DFT results

Compound & Space group & Theory & Remark & Result \\
\hline
VAs & Cmcm & r2SCAN meta-GGA & With all its spins parallel, the crystal lies 173 meV per spin above this order in r2SCAN, which is far more than in the model. So its spins don't follow the model, and none of these values can be relied on & average spin moment per V atom including induced moments 1.6 μ_B \\
tetragonal MnGa & I4/mmm & r2SCAN meta-GGA & With all its spins parallel, the crystal lies 90 meV per spin above this order in r2SCAN, which is far less than in the model. So its spins don't follow the model, and none of these values can be relied on & average spin moment per Mn atom including induced moments 3.66 μ_B \\
monoclinic BaAg(SeO₃)₂ & C2/c & r2SCAN meta-GGA & - & average spin moment per Ag atom including induced moments 1 μ_B \\
triclinic AgCdF₆ & P-1 & r2SCAN meta-GGA & Some of its fitted couplings may be false, so none of these values can be relied on & average spin moment per Ag atom including induced moments 1 μ_B \\
rhombohedral K₄MnBr₆ & R-3c & r2SCAN+U+rVV10 & - & average spin moment per Mn atom including induced moments 5 μ_B \\
tetragonal Rb₂Cu₂CrS₄ & P4₂/mcm & r2SCAN meta-GGA & - & average spin moment per Cr atom including induced moments 2 μ_B \\
Li2SrOs2O7 & I4/mmm & r2SCAN meta-GGA & - & average spin moment per Os atom including induced moments 2.25 μ_B \\
pyrochlore Cd₂Ru₂O₇ & - & r2SCAN meta-GGA & - & average spin moment per Ru atom including induced moments 2.48 μ_B \\
trigonal Ba₃LaFe₂O₉ & P-3m1 & r2SCAN meta-GGA & - & average spin moment per Fe atom including induced moments 3.49 μ_B \\
tetragonal BaGd₂PdO₅ & P4/mbm & r2SCAN meta-GGA & - & average spin moment per Gd atom including induced moments 7 μ_B \\
monoclinic SrCaYRuO₆ & Pc & r2SCAN meta-GGA & - & average spin moment per Ru atom including induced moments 2.92 μ_B \\
trigonal AgRhAsO₆ & P-31c & r2SCAN meta-GGA & - & average spin moment per Ag atom including induced moments 0.64 μ_B; average spin moment per Rh atom including induced moments 1.3 μ_B \\
tetragonal Hf₂VAuN & P4/mmm & r2SCAN meta-GGA & - & average spin moment per V atom including induced moments 2.13 μ_B \\
tetragonal BaNd₂FeS₅ & I4/mcm & r2SCAN meta-GGA & - & average spin moment per Fe atom including induced moments 4 μ_B \\
orthorhombic KCoF₄ & Cmcm & r2SCAN+U & - & average spin moment per Co atom including induced moments 4 μ_B \\
monoclinic LiIrCl₆ & C2 & r2SCAN meta-GGA & - & average spin moment per Ir atom including induced moments 1.83 μ_B \\